Simulation summary

formula & space group & system & method & remark & result \\
\hline
c-boron nitride & - & $\mathrm{Mn_{B}}$, charge +1, spin 1/2, about D2d symmetry, nucleus: B with 4 N at 1.54 to 1.57 Å, 2.61 Å from the atom with the most spin, mean of 4 alike & DD-PBE0 on HSE06 geometries & - & isotropic ¹¹B hyperfine coupling a 13.4 MHz; axial ¹¹B hyperfine coupling b (A∥ = a + 2b) 2.06 MHz; quadrupole coupling eQVzz/h of ¹¹B 0.53 MHz; net spin on the atom (in its Voronoi cell) 0.011 electrons \\
carbon (C) & Fd$\bar{3}$m & ($\mathrm{B_{C}}$ + $\mathrm{Al_{C}}$) complex, charge -1, spin 1/2, about C3v symmetry, nucleus: B with 3 C at 1.54 Å and 1 Al at 1.86 Å, part of the defect and with the most spin & HSE06 & in a test radical the isotropic part was over 25% off the all-electron value & isotropic ¹¹B hyperfine coupling a 37.7 MHz; axial ¹¹B hyperfine coupling b (A∥ = a + 2b) 42.4 MHz \\
beta-carborundum & - & ($\mathrm{B_{Si}}$ + $\mathrm{B_{C}}$) complex, 3C polytype, charge +1, spin 1/2, about Cs symmetry, nucleus: B with 3 Si at 1.93 to 1.99 Å, part of the defect and with the most spin & r2SCAN on HSE06 geometries & probably depends on the cell's size; in a test radical the isotropic part was over 25% off the all-electron value & isotropic ¹¹B hyperfine coupling a 19.9 MHz; axial ¹¹B hyperfine coupling b (A∥ = a + 2b) 17.2 MHz \\
w-aluminium nitride & - & ($\mathrm{Y_{Al}}$ + $\mathrm{B_{Al}}$) complex, charge -1, spin 1/2, about Cs symmetry, nucleus: B with 3 N at 1.52 to 1.59 Å and 2 Al at 2.38 to 2.39 Å, part of the defect and with the most spin & HSE06 & in a test radical the isotropic part was over 25% off the all-electron value & isotropic ¹¹B hyperfine coupling a 82.5 MHz; axial ¹¹B hyperfine coupling b (A∥ = a + 2b) 30.9 MHz \\
α-quartz SiO2 & P3221 & B on Si's site next to S on O's site, charge 0, spin 1/2, about C1 symmetry, nucleus: B with 3 O at 1.37 Å, part of the defect, 2.52 Å from the atom with the most spin & PBEsol on HSE06 geometries & - & isotropic ¹¹B hyperfine coupling a -1.17 MHz; axial ¹¹B hyperfine coupling b (A∥ = a + 2b) 0.71 MHz; quadrupole coupling eQVzz/h of ¹¹B 2.93 MHz; net spin on the atom (in its Voronoi cell) -0.003 electrons \\